Simulation summary

Crystal & Symmetry & Theory & B$_0$ [GPa] \\
\hline
CoNiPt$_2$ & P4/mmm & r2SCAN & 228 \\
MnCo$_3$B$_4$ & Pm & r2SCAN & 269 \\
CdGa$_4$Sb$_4$Se & Cm & r2SCAN & 52 \\
TbZnSn & P63/mmc & r2SCAN & 71 \\
BaNb$_2$O$_6$ & Pbam & r2SCAN & 129 \\
MgMn(CO$_3$)$_2$ & R-3 & r²SCAN+U & 115 \\
Y5SbSe4 & Immm & r2SCAN & 79 \\
CaZr$_4$O$_9$ & C2/m & r2SCAN & 154 \\
ZrGe$_2$ & Cmcm & r2SCAN & 117 \\
Sr3P2 & I-42d & r2SCAN & 36 \\
HfVSi & I4/mmm & r2SCAN & 150 \\
MgSn$_2$O$_3$ & Cmcm & r²SCAN+rVV10 & 41 \\
Hg$_2$ZnSe$_3$ & Imm2 & r²SCAN+rVV10 & 57 \\
Ag$_2$MgO$_4$ & I4$_1$/amd & r²SCAN+U & 76 \\
HoRh6Ge4 & P-6m2 & r2SCAN & 199 \\
CdGe2O5 & P-1 & r2SCAN & 139 \\
Co2CrGa & Fm-3m & r2SCAN & 217 \\
FeBe$_5$ & F-43m & r2SCAN & 127 \\
TiCu & P4/nmm & PBEsol & 133 \\
Y$_4$CN & C2/m & r2SCAN & 76 \\
TlCoTe$_2$ & P-3m1 & r²SCAN+rVV10 & 55 \\
CaLu$_2$O$_4$ & Cmcm & r2SCAN & 143 \\
Gd$_3$AlS$_6$ & Cmc2$_1$ & r2SCAN & 68 \\
stannite-type Ag$_2$ZnSnS$_4$ & - & r²SCAN+rVV10 & 65 \\
ZrSi2-type HfSi$_2$ & - & r2SCAN & 136 \\
La$_2$O & R-3m & r²SCAN+rVV10 & 51 \\
HfVO4 & C2/m & r2SCAN & 151 \\
TaMn3Ni12 & P4/mmm & r2SCAN & 196 \\
Ti$_3$VN$_4$ & Pm-3m & r2SCAN & 289 \\
KNb$_5$Te$_8$ & C2/m & r²SCAN+rVV10 & 58 \\
YRh$_3$In$_2$ & P-3m1 & r2SCAN & 150 \\
Mg$_2$HgSe$_3$ & Imm2 & r²SCAN+rVV10 & 51 \\